With r2SCAN-D4//ωB97X-D3(BJ), we obtain for the gas-phase dissociative electron attachment e⁻ + BH(AsH3) → BH⁻ + AsH3 (remark: not checked against measurements; a ground state's spin is unsure; a species has a lower, rearranged form; the neutral has a lower form) a 0 K thermochemical threshold energy of 0.52 eV. With r2SCAN-D4//ωB97X-D3(BJ), we obtain for the gas-phase dissociative ionization e⁻ + Ni(CO)2(PMe3) → Ni(CO)(PMe3) + CO⁺ + 2 e⁻ (remark: not checked against measurements) a 0 K thermochemical threshold energy of 15.75 eV. Calculations on the gas-phase dissociative electron attachment e⁻ + HfMeF3 → HfF3 + CH3⁻ with CCSD(T)//ωB97X-D3(BJ) (remark: not checked against measurements) yield a 0 K thermochemical threshold energy of 3.36 eV. Calculations on the gas-phase dissociative electron attachment e⁻ + CF3CHFCHF2 → CF3CHF + CHF2⁻ (parent molecule: 1,1,1,2,3,3-hexafluoropropane) with CCSD(T)//ωB97X-D3(BJ) (remark: not checked against measurements) yield a 0 K thermochemical threshold energy of 3.24 eV. Calculations on the gas-phase dissociative ionization e⁻ + InMe2(OMe) → InMe(OMe) + CH3⁺ + 2 e⁻ with ωB97M-V//ωB97X-D3(BJ) (remark: not checked against measurements) yield a 0 K thermochemical threshold energy of 12.41 eV. Calculations on the gas-phase ion-pair formation e⁻ + LaMeCl2 → LaMeCl⁺ + Cl⁻ + e⁻ with ωB97M-V//ωB97X-D3(BJ) (remark: not checked against measurements) yield a 0 K thermochemical threshold energy of 7.31 eV. With r2SCAN-D4//ωB97X-D3(BJ), we obtain for the gas-phase dissociative electron attachment e⁻ + Si(nPr)Cl → Si(nPr) + Cl⁻ (remark: not checked against measurements) a 0 K thermochemical threshold energy of 0.92 eV. Calculations on the gas-phase dissociative ionization e⁻ + B(GeH3)Cl2 → BCl2⁺ + GeH3 + 2 e⁻ with PBE0-D3(BJ)//ωB97X-D3(BJ) (remark: not checked against measurements) yield a 0 K thermochemical threshold energy of 10.81 eV. With r2SCAN-D4//ωB97X-D3(BJ), we obtain for the gas-phase electron–SiF$_3$ collision process yielding the SiF$_2$⁺ fragment ion, a neutral F atom and 2 free electrons (remark: not checked against measurements) a 0 K thermochemical threshold energy of 15.23 eV. With B2GP-PLYP-D3(BJ)//ωB97X-D3(BJ), we obtain for the gas-phase dissociative ionization e⁻ + AlMe2(iBu) → AlMe(iBu) + CH3⁺ + 2 e⁻ (remark: not checked against measurements) a 0 K thermochemical threshold energy of 13.22 eV. Calculations on the gas-phase dissociative ionization e⁻ + TiCp(NH2)3 → TiCp(NH2)2⁺ + NH2 + 2 e⁻ with ωB97M-V//ωB97X-D3(BJ) (remark: not checked against measurements) yield a 0 K thermochemical threshold energy of 9.37 eV. Calculations on dissociative electron attachment to gas-phase GeH$_2$I$_2$ yielding I⁻ and GeH$_2$I with r2SCAN-D4//ωB97X-D3(BJ) (remark: not checked against measurements) yield a 0 K thermochemical threshold energy of -0.36 eV.